Calculated properties

formula & space group & case & functional & result \\
\hline
CuBa2Ge2O7(100) surface & P-42_1m, No. 113 & 4.2 Å thin film & HSE06 & theoretical energy gap 3.4 eV \\
Au-Ag-Zn compound Au6Ag2Zn3 & C2/m, No. 12 & - & r²SCAN & E_form -0.1 eV atom⁻¹ \\